r2SCAN meta-GGA gives a silver interstitial in baddeleyite-type HfO2 a distance from the Ag atom to its nearest neighbour, O (charge +3) of 1.98 Å and a distance from the Ag atom to its nearest neighbour, O (charge -1) of 2.13 Å.
DD-RSH-CAM gives a silver substitutional on aluminum in corundum (Al2O3) a distance from the Ag atom to its nearest neighbour, O (charge -1) of 2.01 Å, a displacement of the Ag atom from the lattice site (charge -1) of 0.16 Å, a distance from the Ag atom to its nearest neighbour, O (charge -2) of 2.07 Å and a displacement of the Ag atom from the lattice site (charge -2) of 0.50 Å.